## Pb₅SnSe₄S₂ (P2/m)
LAK results
remark: doubtful: it includes the strain energy of another functional's geometry
energy of mixing from Pb5SnS6 and Pb5SnSe6 in the P2/m structure: 11.10 meV/atom

## Pb₅SnSe₅S (Pm)
HSE results
energy of mixing from Pb5SnS6 and Pb5SnSe6 in the P2/m structure: 3.498 meV/atom